Q: What does HSE06-D3(BJ)//r2SCAN+rVV10 give for the reaction Mo(CO)6 → Mo(CO)5* + CO at a full inhibitor layer of 1,2,4-triazole (bound by triazole + OH* → C2H2N3* + H2O; 2.7 per nm²) on OH-terminated amorphous Al2O3 (7.2 OH nm⁻²) (simulation cell cross-section 1.11 nm²) (remark: not checked against measurements; one patch of a glass that a learned potential made; the slab has a lower form)?
A: The ΔE‡ relative to the separated reactants is 0.75 eV, the reaction barrier from the adsorbed state is 1.60 eV, the ΔE, separated reactants → adsorbed products is 0.25 eV and the ΔE, separated reactants → separated products is 0.53 eV.